Computed values

formula  space group  case  theory  remark  magnetic moment per atom [μ_B/atom]
Y3TiO  Pm-3m  -  OFR2  -  0.44
V₂Zn₅Pt  C222  -  LDA  -  0.29
chromium(III) oxide (Cr₂O₃)  R-3c  -  AM05  not the ground state  1.20
W₂V₂SSe₇  P3m1  with the lattice vectors of W₂Mo₂SSe₇  HISS  -  0.17
MoCr2Al  Fm-3m  -  HSE06  doubtful  0.75
FeRh₂In  P4/mmm  under an applied pressure of 6 GPa  r2SCAN  -  1.16
FeCo₄Ni  P3m1  -  PBEsol+SOC  -  1.59
InScTi₂Ag₂  I4mm  -  PBEsol  -  0.22
Hf₂ZrMoSe₈  C2/m  -  BEEF-vdW  not the ground state  0.00
EuB₂  I4/mmm  -  r2SCAN  not the ground state  2.25
InNiVBr₆  P312  -  r2SCAN  not the ground state  0.45
Ca₂Co₂O₅  Ima2  -  HSE06  not the ground state  0.67